Computed values

- orthorhombic InLaO3: r2SCAN formation energy -2.80 eV per atom
- ThTe2O6 in P2_1/c, No. 14: r2SCAN formation energy -2.13 eV per atom